Computed values

When an O atom (bonded to 1 In and 2 Ga; 3.56 Å from the defect) at interstitial H (charge -1; as H on metal; nearest metals Ga at 1.7 Å, In at 1.8 Å, Zn at 3.0 Å, In at 3.0 Å and Zn at 3.1 Å) in amorphous In-Ga-Zn oxide (In:Ga:Zn = 2:1:2) is calculated with r2SCAN (remark: such values missed their lab check; a learned potential made the glass; usually not the lowest form at this charge; includes a lasting rearrangement of the glass), the C_Q (e²qQ/h) of ¹⁷O is 5.48 MHz and the EFG asymmetry parameter η is 0.17.
We ran HSE06 on r²SCAN geometries on an O atom (bonded to 1 Ga and 2 Zn at 1.82 to 1.94 Å) in amorphous Ga-Zn-O with Ga:Zn = 5:1 (sample 7, generated by quenching, no defect introduced) (remark: such values missed their lab check; a learned potential made the glass) and found that its C_Q (e²qQ/h) of ¹⁷O is 4.90 MHz.
When an O atom (bonded to 1 In, 2 Ga and 1 Zn; 3.97 Å from the defect) at interstitial H (charge +1; as a hydroxyl; nearest metals Zn at 2.4 Å, Zn at 2.4 Å, Zn at 2.5 Å, In at 2.8 Å and Ga at 2.8 Å) in amorphous In-Ga-Zn oxide (In:Ga:Zn = 1:3:6) is calculated with r2SCAN (remark: such values missed their lab check; a learned potential made the glass; includes a lasting rearrangement of the glass), the C_Q (e²qQ/h) of ¹⁷O is -1.96 MHz and the EFG asymmetry parameter η is 0.89.
When an O atom (bonded to 3 In; 3.58 Å from the defect) at an O vacancy holding one H (charge -1; as H on metal; the missing O was bonded to 2 In and 2 Zn; nearest metals Zn at 1.9 Å, In at 2.1 Å, Zn at 2.4 Å, In at 2.5 Å and Zn at 2.9 Å) in amorphous In-Zn-O with In:Zn = 1:2 is calculated with HSE06 on r²SCAN geometries (remark: such values missed their lab check; a learned potential made the glass; it may ionize in a larger cell; metals trap two of the electrons, and in HSE06 such forms are almost never as stable as charge +1; includes a lasting rearrangement of the glass), the C_Q (e²qQ/h) of ¹⁷O is 5.44 MHz.
When an O atom (bonded to 3 In; 2.68 Å from the defect) at interstitial H (charge -1; as H on metal; nearest metals In at 1.8 Å, In at 1.9 Å, In at 2.1 Å, Zn at 3.1 Å and In at 3.4 Å) in amorphous In-Zn oxide (In:Zn = 5:1) is calculated with LAK on r²SCAN geometries (remark: such values missed their lab check; a learned potential made the glass; the structure isn't a minimum in HSE06; usually not the lowest form at this charge), the C_Q (e²qQ/h) of ¹⁷O is 4.90 MHz.
We ran r2SCAN on an O atom (bonded to 2 In and 2 Zn; 2.53 Å from the defect) at an O vacancy holding one H (charge -1; as H on metal; the missing O was bonded to 3 In and 1 Zn; nearest metals In at 2.0 Å, In at 2.0 Å, Zn at 2.3 Å, In at 2.7 Å and Zn at 3.2 Å) in amorphous oxide with a metal composition of In:Ga:Zn = 4:2:3 (remark: such values missed their lab check; a learned potential made the glass; it may ionize in a larger cell; metals trap two of the electrons, and in HSE06 such forms are almost never as stable as charge +1) and found that its C_Q (e²qQ/h) of ¹⁷O is -3.65 MHz and its EFG asymmetry parameter η is 0.63.
We ran r2SCAN on an O atom (bonded to 2 In and 1 Zn; 2.08 Å from the defect) at an O vacancy with one H 3.7 Å away (charge -1; as H on metal; the missing O was bonded to 1 In and 2 Zn; the metals nearest to the vacant site are In at 1.7 Å, Zn at 1.8 Å, Zn at 1.9 Å, Zn at 2.5 Å and Zn at 3.2 Å) in low-density amorphous InGaZnO4 (5.24 g/cm³) (remark: such values missed their lab check; a learned potential made the glass; metals trap two of the electrons, and in HSE06 such forms are almost never as stable as charge +1) and found that its C_Q (e²qQ/h) of ¹⁷O is 2.96 MHz and its EFG asymmetry parameter η is 0.71.
We ran HSE06 on r²SCAN geometries on an O atom (bonded to 3 In and 1 Ga; 3.84 Å from the defect) at an O vacancy (charge +2; the missing O was bonded to 1 In and 2 Ga; nearest metals Ga at 1.8 Å, In at 2.1 Å, Ga at 2.6 Å, Ga at 3.2 Å and In at 3.3 Å) in amorphous In-Ga oxide (In:Ga = 1:2) (remark: such values missed their lab check; a learned potential made the glass; includes a lasting rearrangement of the glass) and found that its C_Q (e²qQ/h) of ¹⁷O is 2.94 MHz.
When an O atom (bonded to 2 In and 1 Zn; 3.50 Å from the defect) at an O vacancy holding two H (charge +2; as one H on metal and a hydroxyl; the missing O was bonded to 3 In; nearest metals In at 1.9 Å, In at 2.3 Å, In at 2.7 Å, Zn at 3.3 Å and Zn at 3.4 Å) in amorphous In-Zn-O with In:Zn = 1:1 is calculated with HSE06 on r²SCAN geometries (remark: such values missed their lab check; a learned potential made the glass; includes a lasting rearrangement of the glass), the C_Q (e²qQ/h) of ¹⁷O is 5.46 MHz.
We ran r2SCAN on an O atom (bonded to 1 In and 2 Ga; 3.01 Å from the defect) at an O vacancy holding two H (charge +2; as one H on metal and a hydroxyl; the missing O was bonded to 1 In, 1 Ga and 1 Zn; nearest metals Ga at 2.0 Å, In at 2.2 Å, Zn at 2.2 Å, Ga at 3.2 Å and Ga at 3.8 Å) in amorphous oxide with a metal composition of In:Ga:Zn = 1:4:1 (remark: such values missed their lab check; a learned potential made the glass) and found that its C_Q (e²qQ/h) of ¹⁷O is 5.14 MHz and its EFG asymmetry parameter η is 0.25.
When an O atom (bonded to 3 Ga; 2.28 Å from the defect) at an O vacancy holding two H (charge +2; as one H on metal and a hydroxyl; the missing O was bonded to 2 In and 2 Ga; nearest metals Ga at 1.9 Å, Ga at 2.4 Å, In at 2.5 Å, In at 3.0 Å and In at 3.4 Å) in amorphous oxide with a metal composition of In:Ga:Zn = 2:3:1 is calculated with HSE06 on r²SCAN geometries (remark: such values missed their lab check; a learned potential made the glass), the C_Q (e²qQ/h) of ¹⁷O is 4.05 MHz.
We ran r2SCAN on an O atom (bonded to 2 In, 1 Ga and 1 Zn at 1.89 to 2.31 Å) in amorphous In-Ga-Zn oxide (In:Ga:Zn = 3:2:1) (defect-free, quenched sample 7) (remark: such values missed their lab check; a learned potential made the glass) and found that its C_Q (e²qQ/h) of ¹⁷O is 2.27 MHz and its EFG asymmetry parameter η is 0.40.